{"formula": "gaseous [Ag(OEt)]2", "xc": "PBE0-D3(BJ)", "R(Ag-O), central atom-ligand [Å]": 2.221, "IAO partial charge of the central Ag atom [e]": 0.67, "Bader charge of the central Ag atom [e]": 0.61, "internuclear distance between the central atoms [Å]": 2.822}
{"formula": "gaseous Ag(dmae)⁻", "case": "doublet, rearranged, anion of: (2-dimethylaminoethoxo)silver", "xc": "ωB97X-D3(BJ)", "distance between Ag and O [Å]": 2.173, "distance between Ag and N [Å]": 4.328}
{"formula": "gaseous [Ag(OMe)]2", "xc": "PBE0-D3(BJ)", "R(Ag-O), central atom-ligand [Å]": 2.206, "IAO partial charge of the central Ag atom [e]": 0.68, "Bader charge of the central Ag atom [e]": 0.63, "internuclear distance between the central atoms [Å]": 2.876}
{"formula": "gaseous Ag(O2CH)⁺", "case": "doublet, cation of: (formato)silver", "xc": "ωB97X-D3(BJ)", "centre-to-ligand Ag–O distance [Å]": 2.372, "bond angle ∠(O–Ag–O) [deg]": 52}